formula	space group	system	method	result
(11-20) hexagonal sodium oxide NaO surface	P6_3/mmc, hexagonal	3.7 Å film	DFT-r2SCAN	calculated smallest direct gap 1.727 eV
MgZn5O6	Pm	Ag substituting for Zn (site 3 of 5), 1 in 10	r²SCAN+D3(BJ)	calculated widest gap near the Fermi level 0.827 eV; calculated gap between filled and empty levels 0.000 eV